Simulation summary

When a neutral palladium vacancy defect (next to 8 Pd and 4 Ti) in Ti$_2$Pd$_5$ in #2 (supercell of 28 atoms) is calculated with r²SCAN+D3(BJ), the density of states within about 0.4 eV of the Fermi level is 0.689 states/eV per atom.

When V$_3$Mo$_2$Ru in #123 is calculated with PBEsol, the density of states within about 0.4 eV of the Fermi level is 0.705 states/eV per atom.

We ran MS0 on a neutral scandium vacancy defect (12-fold site) in Mg$_3$Sc$_4$Rh in #123 (supercell of 32 atoms) and found that its density of states within about 0.4 eV of the Fermi level is 0.797 states/eV per atom.

We ran r2SCAN on chromium replacing vanadium in V$_2$W in #227 (1 out of 16) and found that its density of states within about 0.4 eV of the Fermi level is 0.688 states/eV per atom.

When MgHfZn$_2$ in #123 is calculated with HSE06, the density of states within about 0.4 eV of the Fermi level is 0.278 states/eV per atom.

We ran rVV10 on phosphorus replacing tellurium (site 2 of 2) in ordered PtSe$_{1.2}$Te$_{0.8}$ in #164 (1 out of 12) and found that its density of states within about 0.4 eV of the Fermi level is 0.375 states/eV per atom.

When BaTaO$_3$ in #221 is calculated with LDA, the density of states within about 0.4 eV of the Fermi level is 0.221 states/eV per atom, the shear modulus (Hill average) is 102.7 GPa, the Young's modulus (Hill average) is 264.9 GPa, the elastic constant C11 is 414.1 GPa, the elastic constant C12 is 108.3 GPa and the elastic constant C44 is 78.28 GPa.

We ran PBEsol on a neutral O interstitial in Sc3Ga in Pm-3m (32-atom cell) and found that its density of states within about 0.4 eV of the Fermi level is 1.187 states/eV per atom.

When neutral carbon in an interstitial position in MgLaSn in #129 (supercell of 24 atoms) is calculated with PBEsol, the density of states within about 0.4 eV of the Fermi level is 0.618 states/eV per atom.

When RuNi$_3$Al$_4$ in #65 is calculated with PBEsol, the density of states within about 0.4 eV of the Fermi level is 0.466 states/eV per atom.

When arsenic replacing germanium (site 1 of 2) in Si$_3$CGe$_2$ in #156 (1 out of 8) is calculated with LDA, the density of states within about 0.4 eV of the Fermi level is 0.144 states/eV per atom.

When hydrogen replacing nitrogen in WC-type TaN (1 out of 18) is calculated with r2SCAN, the density of states within about 0.4 eV of the Fermi level is 0.206 states/eV per atom.

When ZrPdSn in #62 is calculated with HSE12s, the density of states within about 0.4 eV of the Fermi level is 0.558 states/eV per atom.

When V$_4$Co$_3$Ru in #229 is calculated with r2SCAN, the density of states within about 0.4 eV of the Fermi level is 0.751 states/eV per atom, the spin polarisation near the Fermi level is 65.38 % and the largest spin moment on one atom is 1.529 μB.

When La$_5$Pd$_5$Zn$_2$ in #12 is calculated with PBEsol, the density of states within about 0.4 eV of the Fermi level is 0.660 states/eV per atom.

We ran r2SCAN on magnesium replacing cobalt in Heusler FeCo$_2$Ge (6.25% Mg doping) and found that its density of states within about 0.4 eV of the Fermi level is 0.315 states/eV per atom, its spin polarisation near the Fermi level is -5.57 %, its net spin moment of the cell is 46.99 μB and its largest spin moment on one atom is 3.175 μB.

We ran r2SCAN on a neutral cobalt vacancy defect in ErCoGa$_5$ in #123 (supercell of 28 atoms) (remark: doubtful) and found that its density of states within about 0.4 eV of the Fermi level is 0.704 states/eV per atom.

We ran HISS on a neutral germanium vacancy defect (10-fold site) in LaNi$_6$Ge$_4$ in #187 (supercell of 33 atoms) and found that its density of states within about 0.4 eV of the Fermi level is 0.407 states/eV per atom.

We ran r²SCAN-L on TaNbWAl9 in Fmm2 and found that its density of states within about 0.4 eV of the Fermi level is 0.313 states/eV per atom.

When tantalum replacing zirconium in Hf$_3$Zr$_3$VBi$_2$ in #157 (1 out of 9) is calculated with r2SCAN (remark: doubtful: the cells may differ in a second way, such as a distortion that only some of them made, so their differences needn't come from the stated change), the density of states within about 0.4 eV of the Fermi level is 0.728 states/eV per atom.

We ran HSEsol on antimony replacing tellurium (site 2 of 2) in ordered PtS$_{0.5}$SeTe$_{0.5}$ in #6 (1 out of 4) and found that its density of states within about 0.4 eV of the Fermi level is 0.138 states/eV per atom.

When Ti substituting for Mo in WMoRuNi in Pmm2 (1 in 8) is calculated with PBEsol, the density of states within about 0.4 eV of the Fermi level is 0.956 states/eV per atom.

When copper replacing nickel in ScNi$_2$Al$_3$ in #194 (1 out of 16) is calculated with r2SCAN, the density of states within about 0.4 eV of the Fermi level is 0.394 states/eV per atom.

We ran r²SCAN+SOC on Ta$_2$Mo$_3$ in #123 and found that its density of states within about 0.4 eV of the Fermi level is 0.601 states/eV per atom.